First-principles data

Formula; Space group; Case; Theory; Remark; Result
Rh5Pt2; I4/mmm; (0 0 1) face, 13.4 Å thick film; HSE06; doubtful: it includes the strain energy of another functional's geometry; surface energy σ 1.80 J m-2
V4MoIr5; P4/mmm; (1 0 1) face, 8.1 Å thick film; HSE06; -; calculated energy band gap 0.00 eV
phi-AgIn2; I4/mcm; niobium replacing indium, 1/16 substitution; r²SCAN; -; DOS near EF (about ±0.4 eV) 0.449 states/eV per atom
Na2MnSiO4 (sodium manganese orthosilicate); Pc; neutral vacant oxygen site (site 2 of 4), calculated in a cell of 32 atoms; r²SCAN; -; displacement d_max of the most displaced host atom 0.325 angstrom
Co4NiCu2; R3m; -; r²SCAN; -; formation energy 0.06 eV/atom
IrCoCuSi; F-43m; gold replacing copper, 1/8 substitution; HSE06; -; DOS near EF (about ±0.4 eV) 0.283 states/eV per atom
Ti3Ta2NbRu6; P-3m1; zirconium replacing tantalum, 1/8 substitution; LDA; doubtful: it includes the strain energy of another functional's geometry; substitution energy E_sub -0.57 eV
A15 Ta3Au; -; arsenic replacing gold, 1/8 substitution; TPSS; -; DOS near EF (about ±0.4 eV) 1.030 states/eV per atom